DFT-HSE06 predicts that Sc4RhCo2Ag [R-3m, no. 166] has a heat of formation of -0.39 eV atom⁻¹.

DFT-HSE06 predicts that AgInSn5 [P4/mmm] has a heat of formation of 0.16 eV atom⁻¹.

MS1 predicts that Sc3Ni2Cd [P4/mmm] has a heat of formation of -0.44 eV atom⁻¹.

TM gives Sn2SiGe2 [R3m, no. 160] (remark: doubtful: it includes the strain energy of another functional's geometry) a heat of formation of 0.12 eV atom⁻¹.

DFT-PBEsol predicts that Y2CoNi4Si3 [P-4m2] has a heat of formation of -0.74 eV atom⁻¹.

DFT-PBEsol predicts that WNb2Mo4 [R3m, no. 160] has a heat of formation of 0.33 eV atom⁻¹.

DFT-PBEsol gives Mo4Ru2NiAl9 [P4mm, no. 99] a heat of formation of -0.21 eV atom⁻¹.

RPA@r2SCAN gives SnGeC4 [Cm] a heat of formation of 0.82 eV atom⁻¹.

N12 gives TaRh [Pmma, no. 51] a heat of formation of -0.44 eV atom⁻¹.

DFT (LDA) predicts that Ga2Al3NP4 [R3m, no. 160] (remark: doubtful: it includes the strain energy of another functional's geometry) has a heat of formation of -0.58 eV atom⁻¹.

MS-PBEl gives Rh7Au [Fm-3m, no. 225] a heat of formation of 0.11 eV atom⁻¹.

DFT (LDA) gives PtMo2Se4Te2 [P-6m2] a heat of formation of -0.39 eV atom⁻¹.

PET-MAD-S 1.6 (machine-learned potential) gives BaSrAgP [F-43m, no. 216] a heat of formation of -0.76 eV atom⁻¹.

SG4 gives Pt6InAl [P4/mmm, no. 123] a heat of formation of -0.54 eV atom⁻¹.

r2SCAN+rVV10 predicts that Ag4Au5Cu [P2/m] has a heat of formation of -0.06 eV atom⁻¹.

DFT-PBEsol gives lithium metagermanate (Li2GeO3) [Imm2, no. 44] a heat of formation of -1.98 eV atom⁻¹.

DFT-PBEsol gives Nb4WMo3 [I4/mmm, no. 139] (I4/mmm-ordered, unlike-pair fraction 50%) a heat of formation of -0.11 eV atom⁻¹.

DFT-PBEsol gives LaPt12B6 [R-3m] a heat of formation of -0.34 eV atom⁻¹.

MACE-MPA-0 (machine-learned potential) gives VRh2 [I4/mmm, no. 139] a heat of formation of -0.32 eV atom⁻¹.

DFT-PBEsol gives In3TiSn2N2 [P3m1, no. 156] a heat of formation of -0.17 eV atom⁻¹.

MACE-MPA-0 (machine-learned potential) gives La2Pd4P3 [I-4m2] a heat of formation of -1.09 eV atom⁻¹.

DFT-PBEsol predicts that Zr2InSe4 [P2/m] has a heat of formation of -1.15 eV atom⁻¹.

DFT-PBEsol gives Ti5CrSn2O [Cm, no. 8] a heat of formation of -0.83 eV atom⁻¹.

DFT-HSE06 gives LiAgSn2Te2F2 [P-4m2, no. 115] a heat of formation of -1.08 eV atom⁻¹.

SevenNet-0 (machine-learned potential) gives ZrNiPdSi2 [I-4m2, no. 119] a heat of formation of -0.78 eV atom⁻¹.

DFT (LDA) predicts that FeCoPt2 [P4/mmm, no. 123] (remark: doubtful: it includes the strain energy of another functional's geometry) has a heat of formation of -0.12 eV atom⁻¹.

DFT-HSE06 gives Pt2GeSn [Fdd2, no. 43] (remark: doubtful: it includes the strain energy of another functional's geometry) a heat of formation of -0.61 eV atom⁻¹.

DFT-HSE06 gives HfPd2Cu [P4/mmm, no. 123] (remark: doubtful: it includes the strain energy of another functional's geometry) a heat of formation of -0.72 eV atom⁻¹.

DFT-r2SCAN gives Co2Cu2NiAl5 [P-1, no. 2] a heat of formation of -0.43 eV atom⁻¹.

SevenNet-l3i5 (machine-learned potential) predicts that HgF [I4/mmm] (remark: doubtful: it includes the strain energy of another functional's geometry) has a heat of formation of -1.21 eV atom⁻¹. Experimentally, HgF (I4/mmm) has a formation enthalpy of -485 kJ/mol for Hg2F2 (298 K).

DFT (LDA) gives Li2TaBiSe6 [R-3, no. 148] (remark: doubtful: it includes the strain energy of another functional's geometry) a heat of formation of -0.56 eV atom⁻¹.

SOGGA predicts that Li2MnCl4 [I-42m] has a heat of formation of -1.44 eV atom⁻¹.